When rhombohedral Mo$_2$TiTe$_6$ (molybdenum titanium telluride) (space group R$\bar{3}$) is calculated with rVV10, the mean density of states in a window of roughly ±0.2 eV centred on E$_F$ is 0.573 states/eV per atom. When tetragonal Ti-Ta compound TiTa$_2$ (space group I4/mmm) (fixed TiV$_2$ cell) is calculated with r²SCAN, the mean density of states in a window of roughly ±0.2 eV centred on E$_F$ is 1.460 states/eV per atom, the mean Fermi velocity ⟨v$_F$⟩ is 4.329 10⁵ m/s, the polarization-averaged intraband plasma energy is 8.378 eV, the basal-plane Drude plasma energy ħω_p is 8.819 eV, the c-axis Drude plasma frequency is 7.418 eV and the ⟨ρλ⟩ (orientational average) is 3.770 10⁻¹⁶ Ω m². When SrRhGe3 (space group I4mm) (at 7.5 GPa) is calculated with vdW-DF2, the mean density of states in a window of roughly ±0.2 eV centred on E$_F$ is 0.377 states/eV per atom. We ran HSEsol+SOC on orthorhombic W-Cu-Ni compound WCu$_2$Ni (space group Pmmm) (fixed WPt$_2$Ni cell) and found that its mean density of states in a window of roughly ±0.2 eV centred on E$_F$ is 0.500 states/eV per atom and its mean Fermi velocity ⟨v$_F$⟩ is 3.901 10⁵ m/s. When trigonal SrFe$_2$Sb$_2$ (strontium iron antimonide) (space group P$\bar{3}$m1) (fixed SrMn$_2$Sb$_2$ cell) is calculated with LDA, the mean density of states in a window of roughly ±0.2 eV centred on E$_F$ is 1.156 states/eV per atom, the spin polarisation near the Fermi level is -46.15 % and the largest on-site spin moment is 2.058 μ_B. When CaAu2 (space group Imma) is calculated with SG4, the mean density of states in a window of roughly ±0.2 eV centred on E$_F$ is 0.320 states/eV per atom. We ran HSE06 on monoclinic In-Al compound In$_5$Al (space group C2/m) (remark: doubtful: it relaxed to a cell whose proportions differ from the given one's by over 8%) and found that its mean density of states in a window of roughly ±0.2 eV centred on E$_F$ is 0.378 states/eV per atom. When monoclinic Sc-Hf-Zr compound ScHfZr$_3$ (space group Cm) ((001) biaxial strain, ε = +2.4%) is calculated with vdW-DF2, the mean density of states in a window of roughly ±0.2 eV centred on E$_F$ is 1.677 states/eV per atom, the total energy per atom referenced to zero strain is 9.972 meV per atom and the avg. in-plane stress (+ = tension) is 2.679 GPa. When tetragonal Y-Cu-Ga compound YCu$_4$Ga$_2$ (space group I4/mmm) (fixed YCu$_4$Al$_2$ cell) is calculated with r²SCAN, the mean density of states in a window of roughly ±0.2 eV centred on E$_F$ is 0.327 states/eV per atom. We ran MS1 on cubic Mg$_2$Sc$_6$C (magnesium scandium carbide) (space group Fm$\bar{3}$m) and found that its mean density of states in a window of roughly ±0.2 eV centred on E$_F$ is 0.968 states/eV per atom. We ran HSE06 on hexagonal Zr-Zn compound ZrZn$_3$ (space group P6$_3$/mmc) and found that its mean density of states in a window of roughly ±0.2 eV centred on E$_F$ is 0.346 states/eV per atom. When cubic La-Ni-Ag compound LaNi$_4$Ag (space group F$\bar{4}$3m) is calculated with PBEsol+U, the mean density of states in a window of roughly ±0.2 eV centred on E$_F$ is 1.082 states/eV per atom.